Calculated properties

* monoclinic ZrO2 (P21/c), Al on Zr's site next to F on O's site, charge +1, spin 1/2, on the O site with 3 Zr at a mean 2.09 Å, about C1 symmetry, nucleus: Al with 5 O at 1.85 to 1.98 Å, part of the defect, 2.93 Å from the atom with the most spin: DD-PBE0 on HSE06 geometries (remark: a lower, rearranged state exists; the isotropic part lacks core polarization) isotropic component of the aluminum-27 hyperfine interaction -4.94 MHz, axial part b of the aluminum-27 hyperfine interaction (A∥ = A_iso + 2b) 0.47 MHz
* wurtzite AlN (P63mc), Ga on Al's site next to a vacancy of N, charge +2, spin 1/2, about Cs symmetry, nucleus: Al with 4 N at 1.87 to 1.91 Å, 3.02 Å from the atom with the most spin, mean of 2 alike: HSE06 (remark: rough, as it's sensitive to the k-mesh; the isotropic part lacks core polarization) isotropic component of the aluminum-27 hyperfine interaction 9.30 MHz, axial part b of the aluminum-27 hyperfine interaction (A∥ = A_iso + 2b) 0.69 MHz
* sapphire (Al2O3), Cl(O)-Ge(Al) complex, charge -1, spin 1/2, about C1 symmetry, nucleus: Al with 6 O at 1.87 to 2.06 Å, 2.82 Å from the atom with the most spin: r2SCAN on HSE06 geometries (remark: the isotropic part lacks core polarization) isotropic component of the aluminum-27 hyperfine interaction 47.6 MHz, axial part b of the aluminum-27 hyperfine interaction (A∥ = A_iso + 2b) 5.74 MHz
* Ge-I, Al(Ge)-N(Ge) complex, at the measured lattice, charge -1, spin 1/2, about Cs symmetry, nucleus: Al with 1 N at 1.90 Å and 3 Ge at 2.49 to 2.54 Å, part of the defect, 3.61 Å from the atom with the most spin: PBEsol on HSE06 geometries (remark: this charge is never the stable one; the isotropic part lacks core polarization) isotropic component of the aluminum-27 hyperfine interaction 0.12 MHz, axial part b of the aluminum-27 hyperfine interaction (A∥ = A_iso + 2b) 0.77 MHz
* monoclinic Ga2O3, Al(Ga)-Mg(Ga) complex, charge +1, spin 1, on the Ga site with 6 O at a mean 2.00 Å and the Ga site with 6 O at a mean 2.00 Å, about C1 symmetry, nucleus: Al with 6 O at 1.88 to 2.00 Å, part of the defect, 4.9 Å from the atom with the most spin: PBEsol on HSE06 geometries (remark: the isotropic part lacks core polarization) isotropic component of the aluminum-27 hyperfine interaction -7.13 MHz, axial part b of the aluminum-27 hyperfine interaction (A∥ = A_iso + 2b) 0.30 MHz
* ordered Hf0.5Zr0.5O2 (Pc), Al(Hf)-Sc(Hf) complex, polar orthorhombic phase, Hf and Zr in alternate (001) planes, charge -1, spin 1/2, about C1 symmetry, nucleus: Al with 6 O at 1.91 to 2.01 Å, part of the defect, 1.91 Å from the atom with the most spin: PBEsol on HSE06 geometries (remark: this charge is never the stable one; the isotropic part lacks core polarization) isotropic component of the aluminum-27 hyperfine interaction -25.5 MHz, axial part b of the aluminum-27 hyperfine interaction (A∥ = A_iso + 2b) 0.89 MHz